Formula; Case; Functional; Remark; Adsorption energy before reaction (negative if bound) [eV]; Reaction energy (from the separated reactants to the separated products) [eV]; Reaction energy (from the separated reactants to the adsorbed products, before desorption) [eV]; Desorption energy of the gaseous product [eV]
2×1-reconstructed Si(100) surface with each dimer atom capped by a single hydrogen atom; reaction Si-H* + Al(OiPr)3 → Si-Al(OiPr)2* + iPrOH (ligand exchange on a hydrogen-ended surface), lateral cell size 1.18 nm²; r2SCAN+rVV10; not checked against measurements; -0.78; 0.59; -0.74; 1.32